First-principles data

| Compound | Symmetry | Case | Functional | Remark | Result | experiment |
|---|---|---|---|---|---|---|
| tetragonal LaC2 | I4/mmm | +1.6% uniaxial strain along [001], other dimensions held | DFT (PBEsol) | - | DOS within ~0.2 eV of E_F 0.343 states/eV per atom; average electron speed at the Fermi level 7.305 10⁵ m/s; strain energy 4.105 meV atom⁻¹; longitudinal stress in uniaxial tension (+) or compression (−) 5.394 GPa | - |
| TaTi3Si3Ge | Pm, no. 6 | +1.2% shear deformation between [100] and [010] | DFT (PBEsol) | - | DOS within ~0.2 eV of E_F 0.597 states/eV per atom; strain energy 0.461 meV atom⁻¹; shear component of the stress tensor 0.822 GPa | - |
| rutile niobium(IV) oxide | P42/mnm, no. 136 | - | LAK | - | DOS within ~0.2 eV of E_F 0.453 states/eV per atom | - |
| Mo2Pt3 | P-3m1, no. 164 | - | DFT (PBEsol) | - | DOS within ~0.2 eV of E_F 1.264 states/eV per atom | - |
| hexagonal Ni2In | P63/mmc, no. 194 | at p = 4 GPa | DFT (PBEsol) | doubtful | DOS within ~0.2 eV of E_F 0.637 states/eV per atom | - |
| WReS4 | - | 2D sheet | WC | - | DOS within ~0.2 eV of E_F 0.476 states/eV per atom | - |
| Ga3AlN2Sb2 | Pmm2, no. 25 | - | DFT (PBE) | - | DOS within ~0.2 eV of E_F 0.316 states/eV per atom | - |
| Zr6FeTe2 | P-62m | - | DFT (PBEsol) | - | DOS within ~0.2 eV of E_F 0.828 states/eV per atom | - |
| NbRh | Pmma, no. 51 | under uniaxial strain of -1% in the [010] direction | DFT (PBEsol) | - | DOS within ~0.2 eV of E_F 0.990 states/eV per atom; average electron speed at the Fermi level 4.122 10⁵ m/s; strain energy 1.461 meV atom⁻¹; longitudinal stress in uniaxial tension (+) or compression (−) -3.350 GPa | - |
| Fe2PdPt | P3m1, no. 156 | using the Fe2PdNi cell parameters | DFT (PBEsol) | - | DOS within ~0.2 eV of E_F 1.073 states/eV per atom; average electron speed at the Fermi level 2.887 10⁵ m/s; spin polarization near E_F -52.04 %; largest on-site spin moment 2.644 Bohr magnetons | - |
| TaReS2Se2 | R3m, no. 160 | - | DFT-LDA | - | DOS within ~0.2 eV of E_F 0.597 states/eV per atom | - |
| Ga2SSe2 | P3m1, no. 156 | at p = 3 GPa | vdW-DF-cx | - | DOS within ~0.2 eV of E_F 0.250 states/eV per atom | - |
| Hf2Zn | I4/mmm, no. 139 | - | DFT (PBEsol) | - | DOS within ~0.2 eV of E_F 0.741 states/eV per atom; average electron speed at the Fermi level 3.895 10⁵ m/s; T_m 1409 K | - |
| NaCl-type neodymium monotelluride | - | - | LDA (VWN) | - | DOS within ~0.2 eV of E_F 8.163 states/eV per atom; average electron speed at the Fermi level 0.322 10⁵ m/s; spin polarization near E_F 96.63 %; largest on-site spin moment 3.541 Bohr magnetons | ordered moment = 1.1 μB (cubic, for Nd, 4.2 K) |
| PtNiGe3 | P3m1, no. 156 | - | AM05 | - | DOS within ~0.2 eV of E_F 0.481 states/eV per atom | - |
| MoAg | Cmmm, no. 65 | under uniaxial strain of +1.5% in the [100] direction | revTPSS | - | DOS within ~0.2 eV of E_F 0.684 states/eV per atom; average electron speed at the Fermi level 5.670 10⁵ m/s | - |
| HfZrVSe6 | - | sheet, +1% biaxial strain in its plane | DFT (PBEsol) | - | DOS within ~0.2 eV of E_F 0.627 states/eV per atom; spin polarization near E_F 33.79 %; largest on-site spin moment 1.713 Bohr magnetons | - |
| ZrW3Si2Ge2 | Pmm2, no. 25 | using the ZrTi3Si2Ge2 cell parameters | r2SCAN meta-GGA | - | DOS within ~0.2 eV of E_F 0.648 states/eV per atom | - |
| WC-type molybdenum mononitride | P-6m2, no. 187 | (0001) plane strained biaxially by +1.5% | DFT (PBE) | - | DOS within ~0.2 eV of E_F 0.576 states/eV per atom; average electron speed at the Fermi level 5.930 10⁵ m/s; strain energy 8.817 meV atom⁻¹; mean in-plane stress σ_∥ (positive = tensile) 8.795 GPa | - |
| NbPtS4 | P2/m | - | DFT-LDA | - | DOS within ~0.2 eV of E_F 0.589 states/eV per atom | - |
| W3Re | Immm, no. 71 | under uniaxial strain of +1.6% in the [010] direction | DFT (PBEsol) | - | DOS within ~0.2 eV of E_F 0.651 states/eV per atom; average electron speed at the Fermi level 6.185 10⁵ m/s; strain energy 4.104 meV atom⁻¹; longitudinal stress in uniaxial tension (+) or compression (−) 6.064 GPa | - |
| KCo2SbAs | I4mm | -2.25% uniaxial strain along [001], other dimensions held | PBE+rVV10L | - | DOS within ~0.2 eV of E_F 0.438 states/eV per atom | - |
| ZrSi (zirconium monosilicide) | Cmmm, no. 65 | - | DFT (PBE) | - | DOS within ~0.2 eV of E_F 0.442 states/eV per atom; average electron speed at the Fermi level 5.224 10⁵ m/s | - |
| TaMo3SeTe7 | - | 2D sheet | r2SCAN meta-GGA | - | DOS within ~0.2 eV of E_F 0.280 states/eV per atom | - |